crystal, space group, system, method, remark, result
"a-Si:H (10% H, H12Si108 cell)", -, "reaction Si-H + H2S → Si-SH + H2 of one molecule with one Si-H bond, one 1.5 Å site chosen for a low transition-state energy, attacked Si having 1 H and 3 Si nearest neighbours, leaving H having 1 Si", rev-vdW-DF2 on r²SCAN+rVV10 geometries, "barely checked against measurements; a learned potential made the glass; other bonds change too; probably about 0.2 eV too low, to judge by coupled cluster on molecules; the highest of 3 saddles; includes the molecule's move from another atom, where it may react more easily; a higher saddle may lie on the way; the gap nearly closes, so one determinant may be unreliable", ΔE‡ relative to the molecule's lowest minimum beside the bond 0.73 eV
Sc(Me-amd)Cp2 adsorbed on Al/Sc-terminated Al3Sc(111) precovered with 6.9 CH3 per nm², -, "2.03 nm² cell, Me-amd: N,N'-dimethylacetamidinate", optB88-vdW//rev-vdW-DF2, the same calculation in rev-vdW-DF2 missed its lab check on clean surfaces; it binds differently on the clean surface, shift in adsorption energy vs. the clean surface (positive if weaker) 0.38 eV
beta-Ga2O3 (010) (clean surface), -, "O atom (bonded to C, and to 2 Ga of the surface) of intact adsorbed HCOOH, θ = 0.73 nm⁻²", r²SCAN on r²SCAN+rVV10 geometries, "the surface is metastable, as it has a lower form; at best metastable, as a reacted form is lower; a bond of the surface opens", "ground-state q_Bader(O) -1.23 e; Bader charge of O with the core hole (hole charge included) -0.74 e; ΔN_Bader of the adsorbate (core-hole state minus ground state, overestimates charge transfer) 0.39"
"SiO2(101) (α-cristobalite, single SiOH: 4.9 nm⁻²)", -, "N atom (in C7H12HfNS; bonded to 2 C and Hf) of the adsorbed product of the step O-Hf(C5H5)(NMe2)2* + H2S → O-Hf(C5H5)(NMe2)(SH)* + HNMe2 (earlier: HfCp(NMe2)3 binds at O-H and loses NMe2 as HNMe2), θ = 0.61 nm⁻²", PBEsol ΔSCF on r²SCAN+rVV10 geometries, not checked against measurements; the product may have lower forms, "nitrogen 1s core-electron binding-energy shift relative to N bonded to 2 C and Hf in gaseous HfCp(NMe2)3, averaged over 3 such atoms 0.52 eV"
amorphous oxide with a metal composition of In:Ga:Zn = 3:2:1, -, "In atom (bonded to 6 O; 2.95 Å from the defect) at interstitial H (charge +1; as a hydroxyl; nearest metals Ga at 2.4 Å, In at 2.5 Å, In at 2.8 Å, In at 2.9 Å and In at 3.0 Å)", HSE06 on r²SCAN geometries, "such values missed their lab check, which had only other elements; a learned potential made the glass", ¹¹⁵In nuclear quadrupole coupling constant (C_Q) -325 MHz
WC, P-6m2, "Br trapped at a vacancy of W, Br next to 6 C and 2 W", RPBE on rescaled r²SCAN geometries, "not checked against measurements; the small cell strains the interstitial, raising its energy", "binding energy E_b between the vacancy and the Br interstitial (zero-point vibrations omitted, positive if binding is favourable) 7.59 eV; E_b(Br–vacancy) for interstitial Br (positive = bound, incl. r²SCAN ZPE) 7.62 eV"
interstitial-type Ag defect near the boundary of non-crystalline Al2O3 on non-crystalline InGaZn4O7, -, "interface 1, 0.1 Å into a-InGaZn4O7, charge +3: bonded to 4 O, charge +1: bonded to 4 O + 1 Zn", hybrid DFT (HSE06), one site in one model; its depth differs with its charge, "net spin moment, q = +2 1 μ_B; closest-neighbor bond length of the Ag atom, to O, charge state +2 2.076 Å; IAO partial charge on Ag (charge state +2) 1.09 e; maximum Hirshfeld spin moment on a single atom (Ag), charge state +2 0.40 μ_B"
Si2N2O, Cmc21, "N-on-O antisite defect next to a B atom occupying a Si lattice site (N_O–B_Si), charge +1, spin 1/2, about C1 symmetry, nucleus: Si with 4 N at 1.66 to 1.77 Å, 1.75 Å from the atom with the most spin", DD-PBE0 on HSE06 geometries, the isotropic part lacks core polarization, ²⁹Si isotropic hyperfine coupling constant 31.0 MHz; silicon-29 dipolar hyperfine coupling constant (A∥ − A_iso)/2 2.08 MHz
zinc blende GaN with Mg on 8.33% of the cation sites and Sn on 8.33% of the cation sites, -, "stress-free, one quasi-random Ga40Mg4Sn4N48 cell", DFT (r2SCAN), the same calculation in HSE06 missed its lab check, computed energy band gap (counting any defect levels) 1.54 eV
α-Al2O3, R-3c, "C on Al's site next to La on Al's site, charge +2, spin 1/2, about C1 symmetry, nucleus: O with 3 Al at 1.79 to 1.98 Å, 2.08 Å from the atom with the most spin", hybrid DFT (HSE06), -, "¹⁷O Fermi contact term -89.2 MHz; axial component of the ¹⁷O hyperfine tensor, (A∥ − A_iso)/2 -60.2 MHz; atomic spin population (Voronoi partitioning) 0.364 electrons; s-projected spin magnetization within the atom's PAW sphere 0.013 electrons; PAW-sphere p spin population of the atom 0.313 electrons"
a free-standing (001) film of 6 cation layers cut from monoclinic (P21/c) Hf0.5Zr0.5O2, -, "Hf and Zr in alternate planes, 2×1 cell, bare, doped with 1 Si for Hf per 53 Å² cell, dopants in the middle layers", r²SCAN+rVV10, not checked against measurements; the k-mesh can miss a band edge, "surface ionization energy, face with the higher undoped-film vacuum level 7.80 eV; I_P at the lower-vacuum-level face (pre-doping) 7.36 eV; EA of the face with the higher vacuum level before doping 3.79 eV; electron affinity at the face with the lower vacuum level before doping 3.35 eV; computed energy band gap (counting any surface states) 4.01 eV"
Ge3N4, P63/m, "β-Si3N4 structure, (01-10)[0001] shear, other stress components relaxed", RPBE, not checked against measurements, engineering shear strain at peak shear stress 21 %
CHOH adsorbed on Ru(10-15) precovered with 1.8 (Cp) per nm², -, 1.69 nm² cell, optB88-vdW//rev-vdW-DF2, the same calculation in rev-vdW-DF2 missed its lab check on clean surfaces, "formation energy (gas-phase references: CH4, H2O, H2) 0.78 eV"
monoclinic HfO2, P21/c, "La on Hf's site next to a vacancy of O, in its lowest form at each charge", DD-r²SCAN, not checked against measurements, "defect relaxation volume in charge state -1 at E_F = E_VBM 10.2 Å3; relaxation volume for q = -1, E_F at the CBM 9.0 Å3; dE_f/dε_∥ ((001) biaxial strain, tension positive, charge state -1, E_F = E_VBM) -205 meV/%; dE_f/dε (uniaxial stress ∥ [100], tensile ε > 0, q = -1, E_F = E_VBM) -94 meV/%"
diamond-cubic Ge, -, "substitutional Co (Co_Ge), at the measured lattice, charge 0, spin 1/2, about C3v symmetry, nucleus: Ge with 4 Ge at 2.44 to 2.46 Å, 3.99 Å from the atom with the most spin, mean of 3 alike", hybrid DFT (HSE06), may be spin-contaminated; the isotropic part lacks core polarization, isotropic hyperfine coupling A_iso of the ⁷³Ge nucleus -8.75 MHz; b(⁷³Ge) (hyperfine tensor with A∥ = a + 2b) 0.30 MHz
otherwise clean InAs(001) with the β2(2×4) reconstruction, -, "reaction AsH2C(CH3)3(g) + Cl* → AsHC(CH3)3* + HCl(g) (exchange with a surface group; the molecule's H atom bonds to the surface group's Cl atom, and the rest of the molecule stays on the surface) at a surface In atom at the trench's edge, H* on an As next to the site, 2.96 nm² cell", RPBE//r²SCAN+rVV10, not checked against measurements, "binding energy before reaction (negative if bound) -0.07 eV; energy of reaction between isolated reactants and isolated products 1.27 eV; reaction energy to the adsorbed product state, referenced to the separated reactants, before desorption 1.21 eV; desorption energy of the gas-phase product 0.07 eV"
interstitial-type O defect near the boundary of non-crystalline HfO2 on non-crystalline InGa3Zn2O8, -, "4.1 Å deep in a-HfO2 from interface 2, 2 Hf + 1 O bonded in charge state 0, 5 Hf bonded in charge state -2, E_F = VBM of amorphous InGa3Zn2O8, O2-molecule chemical potential", hybrid DFT (HSE06), one site in one model; not checked against measurements, defect formation energy in charge state 0 1.32 eV
SiI3* → SiI2* + I* on the Si-terminated (10-11) surface of hexagonal MoSi2, -, -, harmonic transition-state theory on r²SCAN+rVV10//rev-vdW-DF2, the same calculation in rev-vdW-DF2 missed its lab check on barriers; the surface itself rearranges; an adsorbate has partly split; further bonds break past the saddle, "200 °C forward rate constant, log10(k/s⁻¹) 11.8; 300 °C forward rate constant, log10(k/s⁻¹) 12.0; 400 °C forward rate constant, log10(k/s⁻¹) 12.1"
CH3 adsorbed on Si-terminated CoSi2(111) precovered with 5.4 Co per nm², -, 1.12 nm² cell, rev-vdW-DF2, the program warned about an electronic state, net Bader charge of the adsorbate -0.56 e; adsorption-induced work function change -0.23 eV; upper end of the adsorbate's harmonic vibrational spectrum 3036 cm-1
Al7BN8, Cm, "Au at an interstitial site (Au_i), chemically ordered alloy", r²SCAN with HSE06 band edges, a lower state may be missing; the carriers may be the host's own; a charge may not be stable, lowest stable net charge -3 e
bare (100) face of TiN, -, "C atom (bonded to 2 H, C and Ru) of intact adsorbed RuCpEt(CO)2, θ = 0.86 nm⁻²", r²SCAN ΔSCF on r²SCAN+rVV10 geometries, not checked against measurements, "core-level C 1s binding-energy shift (relative to C bonded to 2 H, C and Ru in gaseous RuCpEt(CO)2, after adding the adsorbate-free surface's work function) -2.15 eV; initial-state part of the C 1s shift (relative to C bonded to 2 H, C and Ru in gaseous RuCpEt(CO)2, after adding the adsorbate-free surface's work function) -0.26 eV; final-state (screening) part of the C 1s shift (relative to C bonded to 2 H, C and Ru in gaseous RuCpEt(CO)2, after adding the adsorbate-free surface's work function) -1.89 eV"
unsupported 6-cation-layer (001) slab cleaved from ferroelectric o-ZrO2 (Pca21), -, "1 Hf_Zr per 1×2 surface cell (53 Å²) in cation layer 1 from the P− surface, 2 × (OH⁻ on P+, H⁺ on P−) adsorbed per cell, polar axis ∥ [001]", one-shot HSE06 on r²SCAN+rVV10 orbitals and geometries, the same calculation in r2SCAN+rVV10 missed its lab check, segregation energy from the film's middle (negative if favorable) 0.021 eV per Hf
fluorine-terminated m-ZrO2(-111) with a F surface density of 18.0 nm⁻², -, "ligand transfer F* + SnCl4 → Cl* + SnFCl3, which hands Cl to a top Zr atom (originally bonded to 5 F and 3 O), 1.33 nm² supercell", r²SCAN+rVV10, "the ligand ends on another atom; the starting site has a lower form; the surface is metastable, as it has a lower form", Cl–Zr interatomic distance in the final state for the intended bonding pair 4.30 Å
β-Si3N4(0001) surface terminated with 6.0 NH2 and 6.0 NH per nm², -, "band of the N-H stretch of hydrogen-bonded NH bonded to two B and Si (one mode per cell) at the reacting site after the step N-H* + B2H6 → N-B2H5* + H2, 1.5 nm² surface cell", DFT (PBEsol), such values missed their lab check in r2SCAN+rVV10; the product may have lower forms, harmonic vibrational frequency 2919 cm-1
bare Rh(111), -, "C atom (bonded to 3 H, and to 3 Rh of the surface) of intact adsorbed CH3, coverage 1.01 per nm²", r²SCAN on r²SCAN+rVV10 geometries, -, "ground-state q_Bader(C) -0.41 e; Bader charge of C with the core hole (hole charge included) -1.15 e; ΔN_Bader of the adsorbate (core-hole state minus ground state, overestimates charge transfer) 0.71"
in-layer Co interstitial in free-standing InSe monolayer, -, -, hybrid DFT (HSE06), "such sites, shapes and spins missed their lab check", "total spin moment, charge state +2 3 μ_B; separation between the Co atom and its closest neighbour, Se, for q = +2 2.37 Å; Bader charge of the Co atom in charge state +2 0.47 e; total spin moment, charge state +1 2 μ_B; separation between the Co atom and its closest neighbour, Se, for q = +1 2.65 Å; Bader charge of the Co atom in charge state +1 0.19 e"
non-crystalline In2O3, -, "O atom (bonded to 3 In; to 4 In without the defect; 3.16 Å from the defect) at interstitial H (charge +1; as a hydroxyl; nearest metals In at 2.6 Å, In at 2.7 Å, In at 2.7 Å, In at 2.9 Å and In at 2.9 Å)", DFT (r2SCAN), "not checked against measurements; a learned potential made the glass; without the cell's charged background, about 0.2 eV higher per unit of positive charge; with the core hole its sign may differ", "O 1s binding energy shift in the initial-state approximation, relative to the O mean in the pristine film -0.02 eV; change in the atom's initial-state O 1s binding energy on introducing the defect 0.13 eV"
reaction Ni(iPr-amd)2* → Ni(CH3CH(CH2)NC(CH3)NCH(CH3)CH3)(iPr-amd)* + H* on Al/Ni-terminated NiAl(110) precovered with 3.0 C2H5 per nm², -, "1.64 nm² cell, iPr-amd: N,N'-diisopropylacetamidinate", RPBE//rev-vdW-DF2, "the surface itself rearranges; the reactant is unbound in this method, so this means little", energy barrier for the surface reaction from the adsorbed initial state 1.35 eV
gas-phase reaction Al(C2H5)Cl2 + HCl → AlCl3 + C2H6, -, -, transition-state theory with Eckart tunneling on ωB97M-V//ωB97X-D3(BJ), this method missed its lab check on rates, log10(k_∞/cm³ molecule⁻¹ s⁻¹) at 100 °C -15.3; log10(k_∞/cm³ molecule⁻¹ s⁻¹) at 200 °C -14.9; log10(k_∞/cm³ molecule⁻¹ s⁻¹) at 300 °C -14.6; log10(k_∞/cm³ molecule⁻¹ s⁻¹) at 400 °C -14.4
ordered Ga0.75Al0.25P, P-43m, "Ru atom occupying a Ga lattice site (Ru_Ga), chemically ordered alloy", hybrid DFT (HSE06), -, most positive stable charge state 1 e
ScAl, Pm-3m, "unsupported (111) film with a thickness of 3.02 nm, made, conduction along [10-1] at 300 K, 31 layers of atoms, each face ending in aluminum", RPBE on rescaled r²SCAN geometries, not checked against measurements, width-normalised Sharvin conductance G_Sh/W 9.76 G₀/nm; area-normalized ballistic conductance 0.248 ×10¹⁵ S/m²; specific ballistic conductance (G/A) divided by its bulk value 0.639; σ/σ_bulk (same constant τ) 0.437
initially clean Mo(110) with 4.8 S atoms added per nm², -, "recoil ejection of Mo from the surface, one trajectory following a 7.765 eV push of Mo directly away from the surface along its normal, 10 Mo-Mo and 1 Mo-S bonds holding it, 1.83 Å beneath the uppermost atom, 0.84 nm² cell at 0 K", r²SCAN molecular dynamics, -, restoring force on the molybdenum atom at t = 129.74 fs 1.16 eV/Å; restoring force on the molybdenum atom at t = 163.71 fs 0.90 eV/Å; restoring force on the molybdenum atom at t = 206.18 fs 0.55 eV/Å; restoring force on the molybdenum atom at t = 261.39 fs 0.30 eV/Å; restoring force on the molybdenum atom at t = 329.33 fs 0.14 eV/Å